Relaxed structures from a DFT study of B substituting for Si at the Σ5 (310)[001] symmetric tilt grain boundary in diamond-cubic Si

They can include metastable forms and reference structures, such as a clean host or a free molecule. Learned potentials proposed many of the starting structures, and made any amorphous part.

A periodic cell (BSi143, charge -1), relaxed in r2SCAN:
144
Lattice="5.4442 8.6081 0 -5.4442 8.6081 0 0 0 31.271" pbc="T T T"
Si -0.729 3.426 0.396
Si -0.731 12.035 0.393
Si -2.537 10.482 0.922
Si 2.906 10.483 0.922
Si -1.742 5.471 0.997
Si -1.744 14.078 0.996
Si -0.312 7.25 1.708
Si -0.313 15.856 1.706
Si 1.067 3.024 1.909
Si 1.065 11.636 1.905
Si -1.621 9.04 2.581
Si 3.824 9.039 2.577
Si 2.345 4.778 2.76
Si 2.345 13.387 2.759
Si 1.022 6.526 3.533
Si 1.02 15.133 3.531
Si -0.258 2.083 3.599
Si -0.259 10.699 3.596
Si -3.013 8.221 4.348
Si 2.437 8.222 4.346
Si -1.659 3.852 4.392
Si -1.664 12.462 4.398
Si -0.319 5.609 5.244
Si -0.317 14.218 5.246
Si -4.354 9.889 5.33
Si 1.099 9.898 5.316
Si -1.679 7.326 6.108
Si 3.768 7.331 6.111
Si 2.447 11.638 6.148
Si -3.013 11.639 6.15
Si 1.047 4.763 6.977
Si -0.29 9.023 6.999
Si 5.158 9.016 7.031
Si 1.059 13.365 6.968
Si -1.636 10.768 7.849
Si -3.029 6.462 7.861
Si 2.414 6.464 7.855
Si 3.816 10.776 7.863
Si -0.292 3.922 8.732
Si 1.054 8.172 8.734
Si -0.29 12.513 8.701
Si -4.385 8.151 8.774
Si -1.705 5.61 9.637
Si -2.999 9.896 9.557
Si 2.437 9.902 9.555
Si -1.672 14.211 9.6
Si 1.13 3.043 10.397
Si 1.091 11.637 10.392
Si -0.322 7.334 10.46
Si -0.296 15.888 10.514
Si -1.67 9.087 11.323
Si 3.793 9.06 11.283
Si 2.494 4.698 11.391
Si 2.368 13.34 11.402
Si -0.252 2.221 12.079
Si 1.042 6.39 12.133
Si -0.265 10.878 12.133
Si 0.874 14.93 12.359
Si -3.145 8.109 12.906
Si 2.394 8.102 12.925
Si -1.623 3.866 13.091
Si -1.455 12.685 13.196
Si -4.339 9.917 13.754
Si 1.099 9.858 13.751
Si -0.316 5.67 13.935
B -0.323 14.29 13.95
Si 3.863 7.268 14.555
Si -1.738 7.462 14.638
Si 2.936 10.998 14.735
Si -2.487 11.109 14.7
Si 4.731 9.406 15.216
Si -0.728 9.502 15.236
Si 0.621 13.837 15.774
Si 0.73 5.184 16.004
Si -2.964 6.708 16.475
Si 2.563 6.732 16.471
Si 1.686 11.817 16.539
Si 1.734 3.129 16.597
Si 0.306 1.345 17.291
Si 0.321 9.998 17.295
Si -1.099 5.592 17.481
Si -1.056 14.173 17.453
Si 1.629 8.185 18.124
Si -3.829 8.165 18.151
Si -2.382 3.84 18.317
Si -2.347 12.447 18.342
Si -1.048 2.091 19.09
Si 0.252 6.538 19.149
Si -1.03 10.694 19.113
Si 0.248 15.118 19.155
Si -2.44 8.993 19.916
Si 2.999 8.996 19.911
Si 1.648 4.77 19.961
Si 1.649 13.369 19.971
Si 0.299 3.009 20.802
Si 0.307 11.613 20.823
Si -1.094 7.328 20.887
Si 4.341 7.322 20.878
Si -2.444 5.587 21.716
Si 2.991 5.588 21.717
Si -3.782 9.896 21.668
Si 1.669 9.892 21.677
Si -1.063 3.856 22.537
Si -1.069 12.466 22.541
Si -5.165 8.199 22.571
Si 0.282 8.201 22.582
Si -3.813 6.458 23.424
Si 1.63 6.457 23.43
Si -2.429 10.76 23.422
Si 3.022 10.759 23.425
Si 0.281 4.71 24.275
Si -1.068 9.057 24.314
Si 4.38 9.053 24.312
Si 0.281 13.321 24.275
Si -2.45 7.327 25.138
Si 2.996 7.327 25.139
Si 1.668 3.017 25.176
Si 1.669 11.626 25.174
Si 0.308 1.298 26.039
Si -1.103 5.585 25.965
Si 0.307 9.909 26.038
Si -1.101 14.194 25.967
Si -2.443 3.912 26.938
Si -3.793 8.151 26.891
Si 1.651 8.152 26.89
Si -2.443 12.521 26.939
Si 0.249 6.388 27.69
Si 0.25 14.996 27.692
Si -1.029 2.217 27.753
Si -1.029 10.826 27.753
Si -2.355 9.08 28.525
Si 3.089 9.08 28.525
Si 1.612 4.732 28.707
Si 1.612 13.34 28.708
Si -1.075 7.329 29.379
Si 4.368 7.329 29.379
Si 0.303 2.942 29.579
Si 0.303 11.551 29.578
Si -3.709 9.773 30.29
Si 1.734 9.774 30.29
Si -2.915 6.177 30.364
Si 2.528 6.178 30.364
Si -4.724 7.73 30.891
Si 0.72 7.73 30.892

A periodic cell (BSi143, charge -1), relaxed in r2SCAN:
144
Lattice="5.4442 8.6081 0 -5.4442 8.6081 0 0 0 31.271" pbc="T T T"
Si -0.726 3.423 0.398
Si -0.724 12.032 0.396
Si -2.53 10.48 0.924
Si 2.912 10.477 0.926
Si -1.738 5.467 1
Si -1.738 14.075 0.998
Si -0.307 7.246 1.711
Si -0.308 15.853 1.709
Si 1.073 3.023 1.907
Si 1.072 11.631 1.908
Si -1.615 9.037 2.583
Si 3.828 9.032 2.584
Si 2.352 4.774 2.762
Si 2.35 13.383 2.763
Si 1.029 6.521 3.534
Si 1.024 15.13 3.532
Si -0.253 2.083 3.594
Si -0.248 10.692 3.599
Si -3.01 8.219 4.346
Si -1.653 3.847 4.394
Si 2.442 8.211 4.358
Si -1.653 12.455 4.397
Si -0.31 5.604 5.243
Si -0.312 14.214 5.247
Si -4.352 9.891 5.322
Si 1.107 9.891 5.323
Si -1.671 7.324 6.101
Si 3.772 7.316 6.129
Si -3 11.63 6.146
Si 2.456 11.634 6.153
Si 1.063 4.754 6.967
Si -0.285 9.015 7.004
Si 5.152 9.023 7.017
Si 1.066 13.361 6.964
Si -3.02 6.459 7.848
Si 2.421 6.441 7.883
Si -1.63 10.761 7.853
Si 3.814 10.778 7.88
Si -0.256 3.91 8.726
Si -4.377 8.163 8.737
Si 1.06 8.158 8.738
Si -0.286 12.513 8.696
Si -1.663 5.604 9.599
Si -2.991 9.885 9.564
Si 2.412 9.905 9.568
Si -1.686 14.165 9.647
Si 1.162 3.053 10.412
Si 1.047 11.634 10.416
Si -0.318 15.906 10.44
Si -0.293 7.312 10.476
Si -1.635 9.095 11.326
Si 3.785 9.063 11.279
Si 2.42 13.311 11.333
Si 2.593 4.595 11.526
Si -0.26 2.224 12.061
Si 1.088 6.338 12.14
Si -0.392 11.001 12.171
Si 0.978 14.968 12.168
Si -3.133 8.131 12.895
Si 2.32 8.156 12.896
Si -1.616 3.883 13.085
B -1.604 12.461 13.058
Si -4.343 9.932 13.731
Si 1.043 9.931 13.716
Si -0.473 14.057 13.832
Si -0.311 5.69 13.935
Si -2.462 11.206 14.521
Si 3.715 7.388 14.598
Si -1.741 7.477 14.634
Si 2.915 11.018 14.718
Si 4.734 9.45 15.207
Si -0.766 9.551 15.206
Si 0.679 13.763 15.93
Si 0.72 5.185 16.006
Si 1.786 3.144 16.505
Si -2.94 6.714 16.491
Si 2.53 6.74 16.515
Si 1.726 11.751 16.599
Si 0.342 1.373 17.267
Si 0.29 9.979 17.29
Si -1.091 5.582 17.496
Si -1.072 14.188 17.49
Si -3.829 8.173 18.151
Si 1.601 8.187 18.157
Si -2.36 12.437 18.322
Si -2.354 3.828 18.354
Si -1.009 2.085 19.096
Si -1.035 10.7 19.115
Si 0.244 6.527 19.174
Si 0.253 15.13 19.172
Si -2.44 8.995 19.922
Si 3.009 9.003 19.913
Si 1.649 4.758 19.96
Si 1.653 13.37 19.982
Si 0.311 3.004 20.82
Si 0.307 11.614 20.826
Si -1.101 7.328 20.901
Si 4.341 7.326 20.891
Si -2.446 5.586 21.73
Si 2.995 5.583 21.716
Si -3.775 9.892 21.682
Si 1.675 9.897 21.68
Si -1.061 3.855 22.545
Si -1.065 12.465 22.547
Si -5.164 8.2 22.583
Si 0.288 8.203 22.585
Si -3.814 6.457 23.436
Si 1.634 6.454 23.43
Si -2.421 10.758 23.432
Si 3.024 10.76 23.433
Si 0.285 4.71 24.281
Si -1.06 9.056 24.321
Si 4.382 9.054 24.321
Si 0.282 13.319 24.283
Si -2.445 7.327 25.144
Si 2.999 7.324 25.142
Si 1.672 3.016 25.182
Si 1.671 11.625 25.182
Si 0.311 1.298 26.045
Si -1.098 5.584 25.971
Si 0.312 9.907 26.046
Si -1.099 14.192 25.974
Si -2.439 3.912 26.944
Si 1.655 8.149 26.895
Si -3.789 8.15 26.896
Si -2.439 12.519 26.945
Si 0.253 6.386 27.696
Si 0.254 14.994 27.696
Si -1.026 2.216 27.758
Si -1.025 10.824 27.759
Si -2.35 9.078 28.53
Si 3.094 9.078 28.529
Si 1.615 4.73 28.712
Si 1.617 13.339 28.713
Si -1.071 7.327 29.383
Si 4.373 7.327 29.383
Si 0.307 2.94 29.583
Si 0.309 11.548 29.583
Si -3.705 9.771 30.294
Si 1.74 9.77 30.294
Si -2.911 6.175 30.369
Si 2.533 6.175 30.368
Si -4.719 7.728 30.894
Si 0.724 7.728 30.895

A periodic cell (BSi143, charge -1), relaxed in r2SCAN:
144
Lattice="5.4442 8.6081 0 -5.4442 8.6081 0 0 0 31.271" pbc="T T T"
Si -0.727 3.425 0.388
Si -0.726 12.034 0.386
Si -2.534 10.482 0.914
Si 2.91 10.48 0.915
Si -1.74 5.469 0.99
Si -1.739 14.078 0.99
Si -0.31 7.248 1.699
Si -0.309 15.856 1.7
Si 1.069 3.024 1.899
Si 1.069 11.633 1.897
Si -1.62 9.037 2.569
Si 3.825 9.035 2.573
Si 2.346 4.777 2.751
Si 2.347 13.385 2.752
Si 1.021 6.523 3.523
Si 1.022 15.131 3.524
Si -0.258 2.085 3.587
Si -0.257 10.693 3.584
Si -3.01 8.22 4.338
Si 2.434 8.215 4.342
Si -1.66 3.849 4.388
Si -1.661 12.455 4.384
Si -0.318 5.607 5.236
Si -0.319 14.213 5.233
Si -4.354 9.891 5.312
Si 1.094 9.892 5.307
Si -1.676 7.328 6.1
Si 3.764 7.316 6.108
Si -3.005 11.633 6.136
Si 2.437 11.633 6.138
Si 1.055 4.755 6.958
Si -0.285 9.021 7.001
Si 5.147 9.016 7.001
Si 1.052 13.363 6.956
Si -3.037 6.462 7.842
Si -1.64 10.764 7.846
Si 3.799 10.762 7.85
Si 2.415 6.449 7.865
Si -0.293 3.898 8.689
Si -4.398 8.163 8.737
Si 1.066 8.169 8.737
Si -0.294 12.514 8.694
Si -1.681 5.592 9.582
Si -3.011 9.893 9.55
Si 2.443 9.904 9.575
Si -1.687 14.185 9.628
Si 1.093 3.033 10.378
Si -0.318 7.307 10.44
Si 1.076 11.641 10.39
Si -0.334 15.922 10.461
Si -1.667 9.052 11.292
Si 3.799 9.092 11.333
Si 2.426 13.316 11.346
Si 2.449 4.654 11.412
Si -0.204 2.234 12.141
Si 1.033 6.388 12.138
Si -0.301 10.841 12.098
Si 0.99 14.99 12.17
Si -3.132 8.152 12.92
Si 2.319 8.155 12.93
Si -1.607 3.9 13.099
Si -1.745 12.322 13.273
Si 1.017 9.902 13.782
Si -4.202 10.014 13.826
Si -0.313 5.714 13.957
Si -0.377 14.2 13.951
Si 3.734 7.452 14.642
Si -1.727 7.51 14.652
B -2.562 11.022 14.702
Si 2.913 11.033 14.721
Si 4.774 9.503 15.211
Si -0.937 9.676 15.197
Si 0.774 5.14 15.985
Si 0.737 13.799 16.006
Si 1.891 3.076 16.377
Si -2.89 6.732 16.524
Si 2.546 6.739 16.527
Si 1.729 11.747 16.611
Si 0.381 1.404 17.269
Si 0.251 9.989 17.259
Si -1.045 5.558 17.483
Si -1.059 14.197 17.514
Si 1.585 8.2 18.134
Si -3.815 8.188 18.162
Si -2.353 12.416 18.27
Si -2.337 3.829 18.354
Si -0.99 2.087 19.091
Si -1.022 10.711 19.116
Si 0.259 6.525 19.165
Si 0.271 15.143 19.184
Si 1.666 4.749 19.925
Si -2.426 9.006 19.925
Si 3.011 9.01 19.891
Si 1.668 13.375 19.98
Si 0.323 3.01 20.814
Si 0.32 11.621 20.822
Si -1.09 7.329 20.891
Si 4.342 7.335 20.885
Si -2.434 5.592 21.728
Si 3.003 5.578 21.692
Si -3.766 9.898 21.681
Si 1.686 9.9 21.668
Si -1.05 3.86 22.539
Si -1.056 12.47 22.539
Si -5.16 8.207 22.577
Si 0.299 8.205 22.573
Si -3.809 6.463 23.427
Si 1.643 6.452 23.412
Si -2.413 10.763 23.427
Si 3.033 10.763 23.423
Si 0.294 4.714 24.274
Si -1.051 9.058 24.31
Si 4.387 9.059 24.316
Si 0.288 13.324 24.275
Si -2.439 7.331 25.134
Si 3.004 7.325 25.128
Si 1.679 3.019 25.176
Si 1.677 11.629 25.171
Si 0.317 1.302 26.038
Si -1.094 5.588 25.961
Si 0.318 9.909 26.035
Si -1.094 14.196 25.965
Si -2.435 3.915 26.933
Si -3.784 8.154 26.887
Si 1.659 8.15 26.882
Si -2.434 12.523 26.938
Si -1.023 2.219 27.749
Si 0.256 6.389 27.686
Si -1.021 10.827 27.748
Si 0.257 14.998 27.687
Si -2.347 9.082 28.521
Si 3.096 9.08 28.517
Si 1.618 4.733 28.703
Si 1.619 13.341 28.702
Si -1.07 7.329 29.374
Si 4.375 7.33 29.374
Si 0.308 2.944 29.574
Si 0.31 11.552 29.573
Si -3.705 9.774 30.283
Si 1.74 9.773 30.282
Si -2.911 6.178 30.359
Si 2.534 6.179 30.358
Si -4.719 7.731 30.886
Si 0.725 7.73 30.885

A periodic cell (BSi143, charge -1), relaxed in r2SCAN:
144
Lattice="5.4442 8.6081 0 -5.4442 8.6081 0 0 0 31.271" pbc="T T T"
Si -0.73 3.426 0.387
Si -0.73 12.034 0.387
Si -2.538 10.482 0.913
Si 2.908 10.481 0.915
Si -1.743 5.469 0.989
Si -1.743 14.078 0.989
Si -0.313 7.247 1.699
Si -0.312 15.855 1.7
Si 1.067 3.026 1.898
Si 1.068 11.635 1.898
Si -1.62 9.038 2.569
Si 3.825 9.038 2.571
Si 2.345 4.778 2.752
Si 2.347 13.386 2.753
Si 1.02 6.525 3.524
Si 1.023 15.133 3.524
Si -0.257 2.088 3.587
Si -0.257 10.694 3.584
Si -3.008 8.221 4.337
Si 2.434 8.219 4.339
Si -1.658 3.853 4.389
Si -1.658 12.459 4.383
Si -0.316 5.611 5.239
Si -0.316 14.214 5.237
Si -4.347 9.895 5.309
Si 1.095 9.895 5.308
Si -1.677 7.331 6.102
Si 3.769 7.324 6.101
Si -3 11.637 6.135
Si 2.44 11.636 6.139
Si 1.064 4.76 6.959
Si -0.285 9.024 7.002
Si 5.155 9.021 6.996
Si 1.056 13.364 6.963
Si -3.036 6.466 7.848
Si -1.636 10.771 7.847
Si 3.811 10.767 7.845
Si 2.424 6.46 7.857
Si -0.286 3.906 8.689
Si -4.397 8.172 8.739
Si 1.067 8.17 8.735
Si -0.286 12.513 8.707
Si -3.008 9.898 9.548
Si -1.672 5.6 9.584
Si 2.454 9.899 9.559
Si -1.668 14.209 9.618
Si 1.096 3.034 10.38
Si -0.313 7.317 10.448
Si 1.103 11.63 10.389
Si -0.32 15.946 10.482
Si -1.659 9.075 11.29
Si 3.773 9.1 11.344
Si 2.441 13.311 11.342
Si 2.44 4.689 11.372
Si -0.238 2.257 12.127
Si -0.248 10.816 12.106
Si 1.026 6.396 12.157
Si 1.051 15.016 12.164
Si -3.057 8.143 12.951
Si 2.283 8.181 12.955
Si -1.626 3.914 13.126
Si -1.615 12.448 13.134
Si -4.316 9.912 13.786
Si 0.899 9.84 13.898
Si -0.314 14.272 13.944
Si -0.341 5.755 13.982
Si 3.704 7.445 14.647
Si -1.597 7.698 14.73
Si 2.859 11.017 14.714
Si -2.332 10.881 14.803
B -0.71 9.512 15.225
Si 4.715 9.494 15.24
Si 0.757 5.145 15.994
Si 0.764 13.818 16.002
Si 2.537 6.721 16.541
Si -2.857 6.78 16.508
Si 1.794 3.097 16.578
Si 1.692 11.73 16.605
Si 0.179 9.923 17.073
Si 0.323 1.359 17.314
Si -1.065 5.553 17.492
Si -1.058 14.187 17.506
Si 1.551 8.216 18.105
Si -3.825 8.165 18.182
Si -2.368 3.818 18.345
Si -2.342 12.432 18.358
Si -1.012 10.655 19.038
Si -1.034 2.081 19.117
Si 0.252 6.528 19.162
Si 0.255 15.126 19.192
Si -2.436 9.005 19.925
Si 2.971 8.996 19.89
Si 1.651 4.766 19.97
Si 1.651 13.357 19.982
Si 0.307 3.007 20.821
Si 0.3 11.585 20.782
Si -1.105 7.321 20.888
Si 4.32 7.33 20.884
Si -2.448 5.582 21.725
Si 2.992 5.581 21.722
Si -3.777 9.895 21.68
Si 1.665 9.887 21.672
Si -1.066 3.854 22.545
Si -1.066 12.449 22.517
Si -5.174 8.203 22.571
Si 0.28 8.194 22.577
Si -3.823 6.456 23.423
Si 1.628 6.451 23.431
Si -2.425 10.757 23.427
Si 3.017 10.755 23.422
Si 0.28 4.707 24.28
Si -1.067 9.051 24.312
Si 4.376 9.053 24.314
Si 0.277 13.309 24.26
Si -2.455 7.324 25.133
Si 2.995 7.323 25.138
Si 1.669 3.015 25.177
Si 1.666 11.622 25.17
Si 0.307 1.296 26.037
Si -1.107 5.584 25.964
Si 0.307 9.903 26.036
Si -1.102 14.186 25.957
Si -2.446 3.909 26.934
Si -3.795 8.148 26.887
Si 1.65 8.148 26.888
Si -2.443 12.518 26.937
Si -1.031 2.215 27.748
Si 0.247 6.386 27.687
Si -1.03 10.822 27.749
Si 0.248 14.99 27.683
Si -2.356 9.077 28.52
Si 3.089 9.077 28.521
Si 1.611 4.73 28.703
Si 1.611 13.337 28.702
Si -1.077 7.327 29.375
Si 4.368 7.324 29.371
Si 0.302 2.94 29.572
Si 0.303 11.548 29.573
Si -3.711 9.771 30.283
Si 1.735 9.771 30.284
Si -2.917 6.175 30.358
Si 2.527 6.176 30.358
Si -4.725 7.727 30.884
Si 0.721 7.728 30.885

A periodic cell (BSi143, charge -1), relaxed in r2SCAN:
144
Lattice="5.4442 8.6081 0 -5.4442 8.6081 0 0 0 31.271" pbc="T T T"
Si -0.731 3.43 0.399
Si -0.734 12.038 0.398
Si -2.539 10.485 0.927
Si 2.905 10.485 0.923
Si -1.745 5.471 1.005
Si -1.748 14.081 1
Si -0.315 7.25 1.712
Si -0.316 15.858 1.71
Si 1.064 3.029 1.911
Si 1.065 11.636 1.906
Si -1.622 9.04 2.582
Si 3.819 9.039 2.58
Si 2.343 4.781 2.766
Si 2.344 13.383 2.769
Si 1.015 6.526 3.538
Si 1.019 15.133 3.532
Si -0.262 2.086 3.596
Si -0.257 10.696 3.595
Si -3.013 8.219 4.347
Si 2.431 8.221 4.35
Si -1.664 3.844 4.407
Si -1.656 12.461 4.395
Si -0.326 5.607 5.25
Si -0.311 14.217 5.249
Si -4.353 9.892 5.316
Si 1.093 9.896 5.322
Si -1.687 7.327 6.115
Si 3.768 7.324 6.108
Si -3.006 11.634 6.139
Si 2.443 11.627 6.17
Si 1.056 4.753 6.964
Si -0.293 9.016 7.004
Si 5.156 9.018 7.008
Si 1.068 13.371 6.976
Si -1.64 10.764 7.846
Si -3.027 6.475 7.884
Si 2.415 6.456 7.852
Si 3.81 10.746 7.884
Si -0.285 3.896 8.7
Si 1.059 8.165 8.733
Si -0.288 12.504 8.693
Si -4.408 8.178 8.764
Si -1.641 5.604 9.614
Si -3.006 9.911 9.562
Si 2.457 9.855 9.603
Si -1.677 14.188 9.597
Si 1.081 3.035 10.406
Si 1.107 11.617 10.363
Si -0.255 7.306 10.492
Si -0.365 15.936 10.477
Si -1.632 9.065 11.278
Si 2.443 13.295 11.334
Si 2.425 4.734 11.375
Si 3.634 8.955 11.464
Si -0.305 2.156 12.075
Si -0.194 10.783 12.104
Si 1.024 14.993 12.127
Si 1.21 6.596 12.232
Si -3.086 8.126 12.89
B 2.369 8.138 12.907
Si -1.576 3.886 13.074
Si -1.57 12.467 13.071
Si 1.236 9.692 13.644
Si -4.358 9.88 13.744
Si -0.248 5.695 13.901
Si -0.359 14.325 13.925
Si 3.557 7.513 14.453
Si -1.709 7.431 14.635
Si -2.484 11.011 14.707
Si 2.926 11.025 14.692
Si -0.639 9.455 15.172
Si 4.706 9.459 15.216
Si 0.736 5.179 15.995
Si 0.717 13.817 15.983
Si -2.901 6.734 16.523
Si 2.535 6.763 16.457
Si 1.75 3.127 16.586
Si 1.729 11.757 16.567
Si 0.305 1.351 17.29
Si 0.315 9.97 17.282
Si -1.065 5.574 17.503
Si -1.084 14.222 17.477
Si 1.622 8.18 18.148
Si -3.825 8.182 18.17
Si -2.358 3.829 18.339
Si -2.347 12.458 18.342
Si -1.028 2.085 19.111
Si -1.023 10.704 19.103
Si 0.258 6.532 19.177
Si 0.249 15.137 19.175
Si -2.435 9.011 19.928
Si 3.004 8.998 19.923
Si 1.656 4.768 19.977
Si 1.651 13.371 19.971
Si 0.309 3.012 20.822
Si 0.311 11.615 20.822
Si -1.097 7.335 20.898
Si 4.345 7.331 20.901
Si -2.448 5.593 21.722
Si 2.998 5.59 21.729
Si -3.774 9.902 21.687
Si 1.672 9.897 21.684
Si -1.065 3.864 22.546
Si -1.063 12.468 22.547
Si -5.161 8.208 22.589
Si 0.283 8.207 22.59
Si -3.813 6.462 23.434
Si 1.631 6.461 23.437
Si -2.423 10.766 23.437
Si 3.022 10.766 23.434
Si 0.28 4.717 24.284
Si -1.065 9.061 24.325
Si 4.38 9.062 24.325
Si 0.282 13.325 24.283
Si -2.449 7.332 25.146
Si 2.996 7.332 25.147
Si 1.668 3.024 25.185
Si 1.669 11.631 25.184
Si 0.307 1.306 26.049
Si -1.104 5.59 25.975
Si 0.307 9.914 26.048
Si -1.102 14.198 25.974
Si -2.444 3.918 26.947
Si -3.794 8.156 26.898
Si 1.65 8.156 26.898
Si -2.444 12.526 26.947
Si 0.247 6.393 27.699
Si 0.248 15.001 27.698
Si -1.031 2.223 27.761
Si -1.032 10.83 27.76
Si -2.356 9.083 28.532
Si 3.088 9.085 28.531
Si 1.61 4.737 28.714
Si 1.61 13.345 28.715
Si -1.079 7.331 29.386
Si 4.366 7.333 29.384
Si 0.302 2.947 29.585
Si 0.3 11.555 29.585
Si -3.712 9.777 30.295
Si 1.731 9.777 30.294
Si -2.919 6.18 30.373
Si 2.526 6.182 30.369
Si -4.727 7.734 30.896
Si 0.718 7.734 30.897

A periodic cell (BSi143, charge -1), relaxed in r2SCAN:
144
Lattice="5.4442 8.6081 0 -5.4442 8.6081 0 0 0 31.271" pbc="T T T"
Si -0.726 3.429 0.399
Si -0.726 12.033 0.404
Si -2.535 10.483 0.93
Si 2.911 10.483 0.926
Si -1.74 5.471 1.003
Si -1.739 14.078 1.003
Si -0.309 7.249 1.713
Si -0.311 15.858 1.714
Si 1.069 3.03 1.913
Si 1.07 11.63 1.917
Si -1.617 9.039 2.585
Si 3.823 9.04 2.583
Si 2.352 4.781 2.769
Si 2.346 13.386 2.764
Si 1.023 6.527 3.539
Si 1.024 15.133 3.537
Si -0.261 2.091 3.598
Si -0.254 10.69 3.61
Si -3.008 8.22 4.35
Si -1.666 3.853 4.403
Si 2.434 8.226 4.354
Si -1.651 12.461 4.403
Si -0.319 5.608 5.249
Si -4.349 9.896 5.316
Si 1.091 9.89 5.344
Si -0.307 14.221 5.256
Si -1.677 7.329 6.114
Si 3.769 7.327 6.109
Si -3.004 11.636 6.145
Si 2.43 11.645 6.16
Si 1.058 4.757 6.969
Si -0.291 9.006 7.04
Si 5.156 9.024 7.004
Si 1.059 13.386 6.999
Si -3.005 6.481 7.886
Si 2.412 6.467 7.854
Si -1.639 10.767 7.853
Si 3.806 10.766 7.853
Si -0.288 3.896 8.704
Si -4.383 8.191 8.747
Si -0.321 12.526 8.715
Si 1.04 8.132 8.79
Si 2.429 9.882 9.545
Si -1.621 5.621 9.629
Si -2.989 9.915 9.578
Si -1.733 14.204 9.634
Si 1.107 3.074 10.41
Si 1.087 11.632 10.367
Si -0.34 15.925 10.435
Si -0.167 7.214 10.633
Si -1.608 9.022 11.276
Si 3.723 9.026 11.313
Si 2.437 13.303 11.324
Si 2.253 4.901 11.428
Si -0.295 2.202 12.061
B 1.027 6.418 12.14
Si -0.297 10.851 12.071
Si 1.021 15.002 12.125
Si 2.181 7.972 12.822
Si -3.093 8.141 12.886
Si -1.684 12.532 13.047
Si -1.573 3.924 13.068
Si -0.159 5.757 13.736
Si -4.379 9.889 13.73
Si 1.075 9.86 13.7
Si -0.337 14.283 13.927
Si -1.683 7.428 14.593
Si 3.651 7.45 14.584
Si 2.913 11.046 14.675
Si -2.54 11.052 14.702
Si -0.734 9.499 15.211
Si 4.693 9.477 15.207
Si 0.73 5.208 15.912
Si 0.727 13.795 15.99
Si -2.892 6.733 16.487
Si 2.538 6.731 16.512
Si 1.716 3.159 16.58
Si 1.735 11.743 16.578
Si 0.299 1.361 17.284
Si 0.305 9.97 17.292
Si -1.054 5.577 17.457
Si -1.07 14.192 17.5
Si -3.821 8.181 18.143
Si 1.615 8.179 18.159
Si -2.339 3.834 18.329
Si -2.357 12.44 18.342
Si -1.026 2.084 19.112
Si -1.028 10.696 19.113
Si 0.254 6.517 19.161
Si 0.264 15.136 19.173
Si -2.439 8.997 19.92
Si 3.005 8.999 19.926
Si 1.656 4.762 19.976
Si 1.665 13.37 19.967
Si 0.313 3.004 20.823
Si 0.316 11.616 20.819
Si -1.098 7.322 20.887
Si 4.351 7.329 20.896
Si -2.442 5.584 21.724
Si 3.004 5.587 21.724
Si -3.77 9.893 21.684
Si 1.673 9.895 21.686
Si -1.059 3.855 22.548
Si -1.057 12.466 22.545
Si -5.157 8.202 22.588
Si 0.285 8.199 22.581
Si -3.808 6.456 23.434
Si 1.636 6.457 23.434
Si -2.416 10.76 23.432
Si 3.025 10.76 23.436
Si 0.288 4.711 24.283
Si -1.059 9.054 24.32
Si 4.385 9.056 24.325
Si 0.287 13.319 24.284
Si -2.443 7.326 25.145
Si 3 7.327 25.146
Si 1.676 3.018 25.183
Si 1.674 11.626 25.185
Si 0.314 1.3 26.048
Si -1.096 5.585 25.974
Si 0.313 9.907 26.046
Si -1.097 14.194 25.974
Si -2.437 3.913 26.948
Si -3.787 8.151 26.898
Si 1.656 8.151 26.898
Si -2.437 12.521 26.946
Si 0.254 6.388 27.698
Si 0.254 14.996 27.698
Si -1.024 2.218 27.761
Si -1.024 10.826 27.761
Si -2.35 9.08 28.533
Si 3.094 9.08 28.532
Si 1.617 4.732 28.714
Si 1.616 13.34 28.716
Si -1.071 7.328 29.385
Si 4.373 7.329 29.385
Si 0.308 2.943 29.586
Si 0.307 11.551 29.587
Si -3.705 9.774 30.297
Si 1.739 9.774 30.296
Si -2.912 6.178 30.371
Si 2.533 6.177 30.371
Si -4.721 7.731 30.898
Si 0.725 7.73 30.898
